KTaCl6 (I-4) by HSE06 -> calculated least direct gap 3.97 eV
KCu2Au3 (P6/mmm) by r2SCAN -> net moment 0.00 μB/atom
Hf2CuAl3 (R-3m) by r2SCAN -> shear modulus 97 GPa, Young's modulus 234 GPa
Cr2O3F (Cc) by r2SCAN+U -> net moment 0.83 μB/atom
EuOs4Al2Si2 (I4/mmm) by r2SCAN -> net moment 0.64 μB/atom
Lu2Os3Be (P63/mmc) by r2SCAN -> net moment 0.00 μB/atom
Ag2Se (Cmcm) by HSE06 -> calculated band gap 0.00 eV; vs measured: Ag2Se (P212121): band gap 0.07 eV (approximate)
La2Mg3Os (P4/mmm) by r2SCAN -> net moment 0.00 μB/atom
Li11Ni2N5 (P1) by r2SCAN -> density 2.09 g/cm³, energy above competing phases 13 meV/atom, cohesive energy 3.24 eV/atom
CuCdO2 (C2) by r2SCAN -> calculated least direct gap 0.98 eV
ThCl2F2 (P21/m) by r2SCAN+rVV10 -> calculated least direct gap 3.99 eV
La2GeBr2 (R-3m) by r2SCAN+D4 -> density 4.98 g/cm³, energy above competing phases -10 meV/atom
MnRuAl (Cmmm) by r2SCAN -> density 7.53 g/cm³, energy above competing phases 7 meV/atom, cohesive energy 4.89 eV/atom, states at Fermi level 0.42 per eV per atom
Na2MnCoP2 (P4/nmm) by r2SCAN -> net moment 0.00 μB/atom
PBrF4 (Cmcm) by r2SCAN+D4 -> net moment 0.00 μB/atom
AgBi(SeO4)2 (I-4) by HSE06 -> volume 13.0 Å³/atom